Simulation summary

amorphous SiO2 with 4.1 OH/nm², reaction O-H* + SiMe3(OMe) → O-SiMe3* + MeOH (SiMe3(OMe) = methoxytrimethylsilane), 1.45 nm² surface unit cell, gas-phase pressure of 10 Pa by transition-state theory on optB88-vdW//r2SCAN+rVV10 (remark: r2SCAN+rVV10 missed its lab check on sticking probabilities; one patch of a glass that a learned potential made; the slab has a lower form) => log10 of the net rate per site in s⁻¹ at 150 °C, ignoring competing reactions -7.1, log10 of the net rate per site in s⁻¹ at 250 °C, ignoring competing reactions -6.1, log10 of the net rate per site in s⁻¹ at 350 °C, ignoring competing reactions -5.5, log10 of the net rate per site in s⁻¹ at 450 °C, ignoring competing reactions -5.1